DFT results

CsNaS (space group P4/nmm) | r2SCAN+rVV10 | net magnetization: 0.00 μ_B/atom